DFT results

Within GGA-PBEsol, the (001) TaV2Si6 surface (C222) (12.8 Å thin film) is found to have a surface energy γ of 2.43 J/m2.
the (100) VAlO3 surface (P2_1/m) (14.7 Å thin film) was studied in PBEsol+U (remark: not the ground state), where its net spin moment equals 0.40 μ_B/atom.
The (11-20) surface of LiTaO2 (P63/mmc) (7.2 Å film) was studied in HSE, where its IP equals 3.22 eV.
Within r²SCAN+SOC, a neutral Ge vacancy in CuGeAsTe (R3m) (28-atom cell) is found to have a DOS within ~0.4 eV of EF of 0.350 states/eV per atom.
NiHf (P31m) was studied in GGA-PBEsol, where its DOS within ~0.4 eV of EF equals 0.923 states/eV per atom.
the (110) PaO2 surface (Fm-3m) (5.7 Å thin film) was studied in HISS, where its calculated bandgap equals 0.00 eV.
Zr2GaSe3S (C2/m) was studied in r²SCAN, where its calculated bandgap equals 0.00 eV.
Within PET-OMAD-S (machine-learned potential), IrZnGa (P-62m) is found to have a lowest zone-center optical phonon frequency (negative if imaginary) of 62.37 cm⁻¹.
Within HISS, TaMnFeSn (F-43m) (remark: doubtful: the k-points may have missed a band edge, or a crossing of bands) is found to have a calculated bandgap of 2.09 eV.
Within GGA-PBEsol, ordered Ga0.75Al0.25As (Amm2) is found to have an atomic volume of 23.0 Å^3/atom.
the (110) Pd2Au3Sn2 surface (C2/m) (9.8 Å thin film) was studied in HSE, where its E_vac − EF equals 4.52 eV.
Within r²SCAN+D3(BJ)-ATM, Y2ScCu3 (P4/mmm) is found to have an atomic volume of 19.2 Å^3/atom.
Within r²SCAN, the (111) Ca6Mg2O surface (Fm-3m) (11.7 Å thin film) is found to have a surface energy γ of 0.64 J/m2.
Within LDA, the (0001) Pd2Sn3 surface (P6_3/mmc) (13.0 Å thin film) (remark: doubtful) is found to have a DOS within ~0.2 eV of EF of 0.443 states/eV per atom.
the (11-20) La2RhAs2 surface (P6_3/mmc) (4.2 Å thin film) was studied in r²SCAN+rVV10, where its E_vac − EF equals 3.66 eV.
Within MACE-MPA-0 (machine-learned potential), Y8C2BiSb3 (Amm2) is found to have a Hill-averaged shear modulus GH of 23.05 GPa, a Young's modulus (Voigt–Reuss–Hill average) of 61.80 GPa, a Γ-point frequency of the computational cell's topmost phonon branch of 498.8 cm⁻¹, a ΔE_mix vs. I4/mmm Y4CSb2 and I4/mmm Y4CBi2 of 1.033 meV atom⁻¹, a Poisson's ratio (Voigt–Reuss–Hill average) of 0.341 and a polycrystalline P-wave velocity of 3.985 km s⁻¹.
RbCaH2F (P4/mmm) was studied in HSE12, where its calculated maximum gap around the Fermi energy equals 4.629 eV and its calculated gap between the highest occupied and lowest unoccupied levels equals 4.629 eV.
Co substituting for Ni in LaPdNi3B (P6/mmm) (1 in 18) was studied in HSE, where its substitution energy E_sub equals 0.83 eV.
Within r²SCAN, chalcopyrite CdSiSb2 is found to have a CBM effective mass of 0.05 m_e.
The (100) surface of D022 MoNi3 (I4/mmm) (3.5 Å film) was studied in GGA-PBEsol, where its E_vac − EF equals 4.99 eV.
A (0001)-oriented film of Pt2Cu (thickness ≈ 13 Å, Ni substituted for the outermost Pt) was studied in HSE12, where its calculated bandgap equals 0.00 eV.
the (100) BeZnGe2As4 surface (I-42m) (13.8 Å thin film) was studied in HISS (remark: doubtful: it includes the strain energy of another functional's geometry), where its surface energy γ equals 1.17 J/m2.
Within GGA-PBEsol, Ba3Ti4O9 (R-3m) is found to have a DOS within ~0.4 eV of EF of 0.497 states/eV per atom, a spin polarization around the Fermi energy of 6.66 % and a highest spin magnetic moment among all atomic sites of 0.286 μ_B.
Neutral antisite Ga on the As sublattice (site 2 of 8) in In3GaAl4As8 (Cm) (supercell of 32 atoms) was studied in EV93, where its calculated maximum gap around the Fermi energy equals 0.223 eV and its calculated gap between the highest occupied and lowest unoccupied levels equals 0.000 eV.
the (110) KTlCl2 surface (Fm-3m) (5.3 Å thin film) was studied in GGA-PBEsol, where its conduction band minimum below the vacuum level equals 1.71 eV.
Within r²SCAN+D3(BJ), TaWSSe3 (P-3m1) is found to have a cell length a of 3.339 Å and a c lattice constant of 25.69 Å.
Substitutional Pb on the Ag site in β-AgAlO2 (1 in every 8 substituted) was studied in LDA (remark: doubtful: it includes the strain energy of another functional's geometry), where its substitution energy E_sub equals -0.51 eV.
Co4In4Sn2BiSb (Pm) was studied in HSE (remark: doubtful: it includes the strain energy of another functional's geometry), where its formation energy from the elements equals 0.21 eV/atom.
Within HSE, the (110) Zr4CrZn3 surface (P4/mmm) (11.6 Å thin film) (remark: doubtful) is found to have an E_vac − EF of 4.12 eV.
Within GGA-PBEsol, Hf2NiP (P2_1/m) is found to have an atomic volume of 15.8 Å^3/atom.
Within mBEEF, neutral antisite W on the S sublattice (site 5 of 7) in W3MoS7Se (Pm) (supercell of 24 atoms) is found to have a total spin magnetic moment of the cell of 2.001 μ_B and a highest spin magnetic moment among all atomic sites of 1.275 μ_B.
Within r²SCAN+rVV10+SOC, a sheet of Nb2CSSe (remark: doubtful) is found to have an E_vac − EF of 5.17 eV.